First-principles data

r²SCAN on HSE06 geometries run on HfO2 in Pca21, W on Hf's site, charge +1, spin 1/2, about C1 symmetry, nucleus: O with 1 W at 2.06 Å and 3 Hf at 2.16 to 2.30 Å, 2.06 Å from the atom with the most spin (remark: the electron may be partly the host's own; in a test radical the isotropic part was over 25% off the all-electron value) finished: isotropic ¹⁷O hyperfine coupling a = -3.36 MHz, axial ¹⁷O hyperfine coupling b (A∥ = a + 2b) = -4.72 MHz